Compound	Space group	System	Theory	Remark	γ_surf [J m⁻²]	experiment
(110) CsCl-type ScCd surface	-	12.3 Å thin film	DFT (PBEsol)	-	1.3	-
trigonal LaYO3 (lanthanum yttrium oxide)	P3m1	(11-20) slab, 5.7 Å thin film	MACE-MPA-0 (machine-learned potential)	-	1.2	-
HfTiO4	P-421m	(100) surface, 9.4 Å film	MACE-MPA-0 (machine-learned potential)	-	0.8	-
(11-20) trigonal Ga2AlP3 surface	P3m1	7.7 Å thin film	PW91	doubtful: it includes the strain energy of another functional's geometry	0.8	-
(100) tetragonal ordered Al0.5Ga0.5N surface	P-4m2	4.7 Å thin film	PBE+D3(BJ)	doubtful: it includes the strain energy of another functional's geometry	2.5	-
K4ZnP2	R-3m	(11-20) surface, 8.4 Å film	PET-OMat-S (machine-learned potential)	-	0.3	-
(11-20) hexagonal NiAl7 surface	P-6m2	7.1 Å thin film	DFT (PBEsol)	-	1.2	-
In2Al3P2As3	R3m	(11-20) surface, 8.2 Å film	SevenNet-l3i5 (machine-learned potential)	-	0.6	-
(100) orthorhombic In3PAsSb surface	Imm2	4.4 Å thin film	DFT (PBE)	doubtful: it includes the strain energy of another functional's geometry	0.3	-
(001) cubic zirconium mononitride surface	-	11.4 Å thin film	rev-vdW-DF2	-	1.8	-
cubic K3Sb	Fm-3m	(110) surface, 5.9 Å film	PET-MAD-S 1.6 (machine-learned potential)	-	0.3	-
(100) tetragonal B2Te5 surface	I4/m	11.5 Å thin film	r2SCAN meta-GGA	-	0.2	-
(11-20) rhombohedral InAlPSb surface	R3m	6.4 Å thin film	r2SCAN meta-GGA	-	0.7	-
B2 AlPt	Pm-3m	(110) surface, 10.8 Å film	DFT (PBE)	doubtful: it includes the strain energy of another functional's geometry	1.1	-
(110) orthorhombic ordered Ge0.5Si0.5O2 surface	C222_1	5.0 Å thin film	DFT (PBEsol)	-	0.6	-
Pd2Ni5	C2/m	(100) surface, 4.0 Å film	MEAM (force field)	-	1.9	-
(100) orthorhombic ordered ZnSe0.5S0.5 surface	Pmn2_1	7.8 Å thin film	DFT (PBE)	doubtful: it includes the strain energy of another functional's geometry	0.3	-
Ir (iridium)	-	(001) slab, 3.8 Å thin film	DFT (PBE)	doubtful: it includes the strain energy of another functional's geometry	2.8	-
(100) orthorhombic WIrO4 surface	Cmmm	6.5 Å thin film	DFT (PBEsol)	-	1.6	-
CuInSe2	R3m	(11-20) surface, 4.1 Å film	DFT (PBE)	-	0.2	-
(11-20) trigonal InAl2BP4 surface	P3m1	3.8 Å thin film	PBEsol+D3	doubtful: it includes the strain energy of another functional's geometry	0.6	-
(10-10) rhombohedral ordered Hf0.5Zr0.5C surface	R-3m	3.8 Å thin film	r2SCAN meta-GGA	-	2.9	-
Pt (platinum)	-	(110) slab, 8.4 Å thin film	MEAM (force field)	-	2.2	Pt (Fm-3m): mean surface energy = 2.28 J/m² (at the melting point)
(0001) corundum-type gallium(III) oxide surface	-	9.1 Å thin film	DFT (PBE)	-	0.9	-
(100) orthorhombic Ti2CSi surface	Pmn2_1	6.0 Å thin film	r2SCAN+rVV10	doubtful: it includes the strain energy of another functional's geometry	2.3	-
(100) orthorhombic Si9C surface	Imm2	7.3 Å thin film	Tersoff (force field)	-	1.2	-
WMoGe2Si2	Cm	(010) surface, 9.8 Å film	PET-OMat-S (machine-learned potential)	-	2.1	-
(100) tetragonal In3P2As surface	I-4m2	6.4 Å thin film	DFT (PBE)	-	0.6	-
(0001) 2H-elemental silver surface	-	9.5 Å thin film	DFT-LDA	-	1.1	Ag (Fm-3m): mean surface energy = 1.13 J/m² (solid-vapor interface)
trigonal SiC2 (silicon dicarbide)	P-3m1	(11-20) slab, 4.4 Å thin film	DFT (PBEsol)	-	2.0	-
(010) marcasite-type ruthenium diarsenide surface	Pnnm	15.4 Å thin film	r2SCAN meta-GGA	-	1.4	-
(0001) α-titanium sesquioxide surface	-	9.3 Å thin film	SevenNet-l3i5 (machine-learned potential)	-	1.3	-